| Crystal | Symmetry | System | Theory | Remark | Result |
|---|---|---|---|---|---|
| single Na atom on free-standing monolayer 1H-WSe2 with a single W vacancy | - | - | r²SCAN+rVV10 | this method missed its lab check | binding energy (at its deepest site, against the free atom, positive if bound) 2.81 eV; energy relative to the free atom (at the transition state for passing through) -1.56 eV; energy relative to bulk Na (at its deepest site) -1.67 eV; energy relative to bulk Na (at the transition state for passing through) -0.42 eV; energy relative to an adatom on the pristine sheet (at its deepest site) -2.00 eV; energy relative to an adatom on the pristine sheet (at the transition state for passing through) -0.75 eV |
| one Mg adatom on unsupported graphene with a hexagonal hexavacancy, one whole carbon ring taken out | - | - | r²SCAN+rVV10 | this method missed its lab check | binding energy (at its deepest site, against the free atom, positive if bound) 4.59 eV; energy relative to bulk Mg (at its deepest site) -2.78 eV; energy relative to an adatom on the pristine sheet (at its deepest site) -4.45 eV |
| isolated W atom on suspended defect-free graphene, strained 2% biaxially in tension | - | - | rev-vdW-DF2 on r²SCAN+rVV10 geometries | the same calculation in r2SCAN+rVV10 missed its lab check | binding energy (at its deepest site, against the free atom, positive if bound) 0.81 eV; energy relative to the free atom (at the transition state for passing through) 3.68 eV |
| one Mg atom on free-standing monolayer 1T-HfS2 with two S vacancies, one in each face and as close as they can be | - | - | HSE06+rVV10 on r²SCAN+rVV10 geometries | the same calculation in r2SCAN+rVV10 missed its lab check | binding energy (at its deepest site, against the free atom, positive if bound) 1.63 eV; energy relative to the free atom (at the transition state for passing through) 0.46 eV; energy relative to an adatom on the pristine sheet (at its deepest site) -0.45 eV; energy relative to an adatom on the pristine sheet (at the transition state for passing through) 1.65 eV |
| single Y atom on suspended single-layer 1H-WS2 with one V_S in the top face | - | - | RPBE on r²SCAN+rVV10 geometries | the same calculation in r2SCAN+rVV10 missed its lab check | binding energy (at its deepest site, against the free atom, positive if bound) 4.37 eV; energy relative to the free atom (at the transition state for passing through) 3.85 eV; energy relative to an adatom on the pristine sheet (at its deepest site) -3.14 eV; energy relative to an adatom on the pristine sheet (at the transition state for passing through) 5.09 eV |
| one Cl atom on free-standing graphene with a six-atom hole (one ring) whose 6 rim atoms each carry one H | - | - | rev-vdW-DF2 on r²SCAN+rVV10 geometries | barely checked against measurements | binding energy (at its deepest site, against the free atom, positive if bound) 1.73 eV; energy relative to ½ Cl2 (at its deepest site) -0.31 eV |
| free-standing h-BN monolayer with one N vacancy and one C atom on its surface | - | the relaxed defect's two sides differ, and one is called the upper | HSE06-D3(BJ) on r²SCAN+rVV10 geometries | barely checked against measurements | binding energy (at its deepest site, against the free atom, positive if bound) 11.48 eV |
| one In atom on suspended single-layer 1H-MoS2 with two vertically aligned S vacancies, one per face | - | - | HSE06+rVV10 on r²SCAN+rVV10 geometries | the same calculation in r2SCAN+rVV10 missed its lab check | binding energy (at its deepest site, against the free atom, positive if bound) 2.78 eV; energy relative to the free atom (at the transition state for passing through) 0.72 eV; energy relative to an adatom on the pristine sheet (at its deepest site) -1.30 eV; energy relative to an adatom on the pristine sheet (at the transition state for passing through) 2.21 eV |
| Nb adatom on freestanding O-doped divacancy graphene with 4 O atoms substituted at the vacancy edge | - | - | RPBE on r²SCAN+rVV10 geometries | the same calculation in r2SCAN+rVV10 missed its lab check; a lower state that displaces an atom of the sheet isn't counted | binding energy (at its deepest site, against the free atom, positive if bound) 3.63 eV; energy relative to an adatom on the pristine sheet (at its deepest site) -2.90 eV |
| single Cr atom on free-standing monolayer 1H-MoS2 with a single Mo vacancy | - | - | r²SCAN+rVV10 | this method missed its lab check | binding energy (at its deepest site, against the free atom, positive if bound) 10.17 eV; energy relative to bulk Cr (at its deepest site) -6.42 eV; energy relative to an adatom on the pristine sheet (at its deepest site) -8.80 eV |
| single Sb atom on freestanding 1T-SnS2 monolayer with one S vacancy in the top S layer | - | - | r²SCAN+rVV10 | this method missed its lab check | binding energy (at its deepest site, against the free atom, positive if bound) 2.47 eV; energy relative to the free atom (at the transition state for passing through) -0.10 eV; energy relative to bulk Sb (at its deepest site) 0.32 eV; energy relative to bulk Sb (at the transition state for passing through) 2.69 eV; energy relative to an adatom on the pristine sheet (at its deepest site) -1.76 eV; energy relative to an adatom on the pristine sheet (at the transition state for passing through) 0.61 eV |
| aluminum | Fm-3m | pair of substitutional molybdenum (replacing aluminum) and interstitial nitrogen atoms, separated by 4.29 Å, 1 host atom adjacent to both, 4 Al around N, 108-site supercell | RPBE on rescaled r²SCAN geometries | not checked against measurements; takes r2SCAN's k-mesh correction, which is too large for this functional; the interaction reaches far, so further shells and periodic images may matter; may not be converged with the k-mesh | binding energy (positive if they attract) 0.153 eV |
| copper | Fm-3m | pair of substitutional silver (replacing copper) and interstitial hydrogen atoms, 108-site supercell, pair separation 2.05 Å, 4 common host neighbors, H coordinated by 5 Cu | PBEsol on rescaled r²SCAN geometries | not checked against measurements | binding energy (positive if they attract) -0.105 eV |
| individual Pb atom on a free-standing 1H-WS2 membrane with a hole of one W atom and the six S atoms bonded to it | - | - | rev-vdW-DF2 on r²SCAN+rVV10 geometries | the same calculation in r2SCAN+rVV10 missed its lab check; the empty opening is metastable | binding energy (at its deepest site, against the free atom, positive if bound) 6.98 eV; energy relative to an adatom on the pristine sheet (at its deepest site) -5.99 eV |
| iridium | Fm-3m | pair of substitutional aluminum (replacing iridium) and interstitial nitrogen atoms, periodic simulation cell of 108 sites | RPBE on rescaled r²SCAN geometries | not checked against measurements; the interaction reaches far, so further shells and periodic images may matter | binding energy (of the most stable configuration found, positive if they attract) 0.468 eV |
| NiSi | Pnma | Al-O pair (Al on Si's site and O off-centre on a vacant Ni site), MnP type structure, 96-site supercell, 1.81 Å apart, on lattice sites 2.36 Å apart, sharing no host neighbours, O beside 2 Si | RPBE on rescaled r²SCAN geometries | not checked against measurements; may include binding to the vacancy beside O | binding energy (positive if they attract) 0.269 eV |